Calculated properties

C substituting for Si at the coincidence interface of C54 TiSi2(001) with Ti-terminated TiN(111), one solute atom per 1.38 nm², matched at 7:19 surface cells, rotated by 4.2°, TiN strained by -3.1% and -3.6%, with a the shortest axis and c the longest by DFT-r2SCAN (remark: not checked against measurements; an idealized interface, with no sites tried inside the TiN; may not be fully relaxed; the host has moments that may be an artifact; the interface was relaxed in a higher electronic state; the fracture surfaces are metastable; the conductor would break within itself first) → free-surface segregation energy from its most stable form, off the lattice sites beside an empty Si site, in bulk TiSi2 (negative if bound) (solute on the TiSi2 fracture surface) -3.03 eV